Simulation summary

Pd₃PtAg₃ (R3̄) by r2SCAN -> bare Drude plasma energy 3.44 eV, minimum unscreened plasma energy over polarizations 3.19 eV, quasi-static Q_LSPR (−ε1/ε2) at 633 nm 0.45, solar absorptance αs (opaque) 34 %, fraction of daylight transmitted by a 10-nm-thick film 25 %, hyperbolic window width 0.00 eV
CsCl-type MgTl by r2SCAN -> bare Drude plasma energy 9.35 eV, lowest volume plasmon energy Ep 2.22 eV, width Δ(ħω) of the transparency band above the plasmon 0.00 eV, quasi-static Q_LSPR (−ε1/ε2) at 633 nm 6.5, solar absorptance αs (opaque) 14 %, fraction of daylight transmitted by a 10-nm-thick film 46 %